First-principles data

Fe2As (P4/nmm), Mn replacing Fe (12-fold site), 1-in-16 replacement by DFT (r2SCAN) => average DOS within approximately ±0.4 eV of the Fermi level 0.616 states/eV per atom, spin polarization near E_F -37.89 %, net spin magnetic moment per cell 44.64 μB, maximum local spin moment 3.088 μB
SnSi3C2Ge2 (R3m), Bi replacing Sn, 1-in-4 replacement by PBE+D3 => average DOS within approximately ±0.4 eV of the Fermi level 0.188 states/eV per atom
Cr3Ga (Pm-3n) by RPBE => average DOS within approximately ±0.4 eV of the Fermi level 0.648 states/eV per atom
HfZr3CN3 (P3m1), F replacing C, 1-in-4 replacement by optB88-vdW => average DOS within approximately ±0.4 eV of the Fermi level 0.275 states/eV per atom
TaWS4 (P-6m2), +1% biaxial strain in the (0001) plane by PBE+D3(BJ) (remark: doubtful: the average over energy may be far from the value at the Fermi level itself, and can even change the other way) => average DOS within approximately ±0.4 eV of the Fermi level 0.330 states/eV per atom
Zr2As3P (Pm) by DFT (PBEsol) => average DOS within approximately ±0.4 eV of the Fermi level 0.195 states/eV per atom
HfC (I4/mmm), +0.5% biaxial strain in the (001) plane by DFT-LDA (remark: doubtful) => average DOS within approximately ±0.4 eV of the Fermi level 0.142 states/eV per atom
Ge2C3Si3 (P3m1) by DFT-LDA => average DOS within approximately ±0.4 eV of the Fermi level 0.146 states/eV per atom
Ga4Sb3As (P-43m) by DFT (PBEsol) => average DOS within approximately ±0.4 eV of the Fermi level 0.037 states/eV per atom, ΔH_mix relative to GaSb (F-43m) and GaAs (F-43m) 19.47 meV atom⁻¹
W2C (P-31m), Cl replacing C (site 1 of 2), 1-in-9 replacement by DFT (PBEsol) => average DOS within approximately ±0.4 eV of the Fermi level 0.567 states/eV per atom
SnGe7Si2 (Cm), neutral Ge antisite on the Sn site, 40-atom supercell by DFT (r2SCAN) => average DOS within approximately ±0.4 eV of the Fermi level 0.031 states/eV per atom
Al3N2P (P3m1), Zn replacing Al (site 3 of 6), 1-in-18 replacement by LAK => average DOS within approximately ±0.4 eV of the Fermi level 0.058 states/eV per atom